Simulation summary

tetragonal YIrSi$_3$ (I4mm, tetragonal), Ge substituting for Si (GeSi) (5-fold site), 1/15 substitution by rMS-RPBEl (remark: doubtful: it includes the strain energy of another functional's geometry) -> substitution energy E$_{sub}$ 0.17 eV
orthorhombic Pd$_5$CuIn$_2$ (Pbam, orthorhombic), Pt substituting for Cu (PtCu), 1/4 substitution by HSE06 -> substitution energy E$_{sub}$ 0.21 eV
orthorhombic Mn$_4$RuCo$_3$ (Pmmm, orthorhombic), Zn substituting for Co (ZnCo) (site 1 of 2), 1/12 substitution by r²SCAN+rVV10 -> substitution energy E$_{sub}$ 0.05 eV
monoclinic Si$_5$C (P2/m, monoclinic), As substituting for Si (AsSi) (site 3 of 5), 1/20 substitution by PBEsol -> substitution energy E$_{sub}$ -0.20 eV
CsSrCO3F (Amm2), Lu substituting for Sr, 1 in 4 by WC (remark: doubtful: it includes the strain energy of another functional's geometry) -> substitution energy E$_{sub}$ 2.56 eV
orthorhombic Cu$_2$HgSiS$_4$ (Pmn2$_1$, orthorhombic), vanadium substituting for Si, 1/4 substitution by BEEF-vdW (remark: doubtful: it includes the strain energy of another functional's geometry) -> substitution energy E$_{sub}$ -0.22 eV
Mg2Pb4S3Se3 (P1), Cl substituting for S (site 2 of 3), 1 in 6 by PBEsol -> substitution energy E$_{sub}$ -0.06 eV
trigonal MgHg$_2$Te$_3$ (P3m1, trigonal), P substituting for Te (PTe) (site 3 of 6), 1/18 substitution by r²SCAN+D3(BJ) -> substitution energy E$_{sub}$ 1.28 eV
WMoS2Te2 (R3m), N substituting for S (next to 3 Mo), 1 in 8 by r²SCAN+rVV10 (remark: doubtful) -> substitution energy E$_{sub}$ 1.88 eV
Sc2Pd (Fd-3m), Mg substituting for Sc (14-fold site), 1 in 16 by PBEsol -> substitution energy E$_{sub}$ 0.33 eV
tetragonal Hf$_5$Si$_4$ (P4$_1$2$_1$2, tetragonal), Sb substituting for Si (SbSi) (site 1 of 2), 1/16 substitution by HSE06 (remark: doubtful: it includes the strain energy of another functional's geometry) -> substitution energy E$_{sub}$ 1.06 eV
rhombohedral ordered Sn$_{0.5}$Si$_{0.5}$C (R3m, rhombohedral), Bi substituting for Sn (BiSn), 1/7 substitution by PBEsol -> substitution energy E$_{sub}$ 1.92 eV
wurtz-stannite MgCu$_2$SiS$_4$, As substituting for Si (AsSi), 1/4 substitution by HSE06 (remark: doubtful: it includes the strain energy of another functional's geometry) -> substitution energy E$_{sub}$ 3.05 eV
MnZnTi2O6 (R3), Cd substituting for Zn, 1 in 4 by HSE06 (remark: doubtful: it includes the strain energy of another functional's geometry) -> substitution energy E$_{sub}$ 0.85 eV
hexagonal Y$_5$Ge$_3$ (P6$_3$/mcm, hexagonal), Al substituting for Ge (AlGe), 1/12 substitution by SevenNet-l3i5 (machine-learned potential) -> substitution energy E$_{sub}$ 1.30 eV
cubic MnAu$_2$Ga (Fm$\bar{3}$m, cubic), Ge substituting for Ga (GeGa), 1/8 substitution by AM05 (remark: doubtful: it includes the strain energy of another functional's geometry) -> substitution energy E$_{sub}$ 0.63 eV
orthorhombic CaTl$_2$O$_4$ (Cmcm, orthorhombic), Ge substituting for Tl (GeTl), 1/12 substitution by HSE06 (remark: doubtful: it includes the strain energy of another functional's geometry) -> substitution energy E$_{sub}$ -2.45 eV
TaMoS4 (P-6m2), As substituting for S (next to 3 Mo), 1 in 16 by optB88-vdW -> substitution energy E$_{sub}$ 2.10 eV
CuSbF6 (P-31c), Ni substituting for Cu, 1 in 6 by PBEsol -> substitution energy E$_{sub}$ 0.16 eV
monoclinic Tl$_4$ZrTe$_4$ (C2/m, monoclinic), I substituting for Te (ITe) (next to 4 Tl and 2 Zr), 1/12 substitution by HSE06 -> substitution energy E$_{sub}$ 0.17 eV
orthorhombic Sr$_2$Au$_3$Ga$_4$Bi (C222, orthorhombic), Pd substituting for Au (PdAu) (5-fold site), 1/9 substitution by PBEsol -> substitution energy E$_{sub}$ -0.24 eV
tetragonal AgIn$_3$P$_2$Se$_2$ (P$\bar{4}$m2, tetragonal), Pb substituting for In (PbIn) (next to 4 P), 1/12 substitution by HSE06 (remark: doubtful: it includes the strain energy of another functional's geometry) -> substitution energy E$_{sub}$ 1.78 eV
tetragonal SrNbIr$_2$Al (I$\bar{4}$m2, tetragonal), W substituting for Nb (WNb), 1/5 substitution by SG4 -> substitution energy E$_{sub}$ 0.95 eV
tetragonal TiCo$_2$Al$_2$ (I4/mmm, tetragonal), Sn substituting for Al (SnAl), 1/10 substitution by AM05 (remark: doubtful: it includes the strain energy of another functional's geometry) -> substitution energy E$_{sub}$ 0.76 eV